Computed values

| Formula | Space group | Case | Functional | Remark | Resistivity ρ at 300 K [micro-ohm cm] | observed |
|---|---|---|---|---|---|---|
| PtSb2 | Fm-3m | - | r2SCAN | - | 17.1 | - |
| AgPdCa | Imma | - | r2SCAN | - | 7.9 | - |
| AlY₂CaO | P4/mmm | - | r2SCAN | - | 28.6 | - |
| Ti₄B₂PSe | P6̄m2 | - | PBEsol | - | 31.9 | - |
| o-MAX AlMo₂TiC₂ | - | - | r2SCAN | - | 54.8 | - |
| AlCuRu₂ | P4/mmm | - | r2SCAN | - | 11.7 | - |
| silver gallium telluride | R3̄m | - | r2SCAN | doubtful | 77.0 | - |
| HfGaZn | Imma | on the lattice of HfGaAl | r2SCAN | - | 23.8 | - |
| SnIn₃Au₂ | R3m | - | PBEsol | - | 11.1 | - |
| NiCoB₂ | Amm2 | at 8 GPa | PBEsol | - | 14.0 | - |
| V2CuAl | P4/mmm | - | PBEsol | - | 21.2 | - |
| Ni₂ZrSi₂ | I4/mmm | - | PBEsol | - | 12.2 | - |
| CuTiGe | I4/mmm | - | PBEsol | - | 13.0 | - |
| AuCuRhSc | Pmmm | same cell size and shape as ScRhPtAu | PBEsol | - | 9.9 | - |
| HfZrMoAu | P4mm | - | r2SCAN | - | 25.8 | - |
| SnNiCu₂ | P4/mmm | - | r2SCAN | - | 8.6 | - |
| Mo₃V₂Nb₄ | P3̄m1 | - | PBEsol | - | 13.8 | - |
| W₂VC₂N | Amm2 | same cell size and shape as NbW₂C₂N | r2SCAN | doubtful | 26.4 | - |
| V2Ru3Cu | P4/mmm | - | PBEsol | - | 19.6 | - |
| Ga₂Ir | Immm | - | r2SCAN | doubtful | 35.4 | - |
| PdPt₃Y₂Si₂ | P3m1 | - | PBEsol | - | 19.6 | - |
| TaWNb2C4 | P3m1 | - | PBEsol | - | 43.3 | - |
| PtNb₂ | I4/mcm | same cell size and shape as Nb₂Co | r2SCAN | - | 53.7 | - |
| LuScCS | R3m | - | PBEsol | doubtful | 42.2 | - |
| RhMoP | P6̄2m | - | PBEsol | - | 73.9 | - |
| ordered Hf₀.₇₅Zr₀.₂₅C | Pm3̄m | - | r2SCAN | - | 16.1 | - |
| GaYMgGe₂ | P3m1 | - | PBEsol | - | 42.1 | - |
| Mo₃Ti₅ | Cmmm | - | PBEsol | - | 37.8 | - |
| 3C-silver | - | ε = +1.6% along [111], all other strain components zero | r2SCAN | - | 1.9 | unstrained Ag (Fm-3m): resistivity 1.63 μΩ cm (bulk) |
| RuV₂Ti | Immm | - | r2SCAN | - | 9.7 | - |
| CuPd₃ | Pm3̄m | - | r2SCAN | - | 5.7 | - |
| CdAgCa₂ | Fm3̄m | same cell size and shape as Ca₂AgIn | PBEsol | - | 12.9 | - |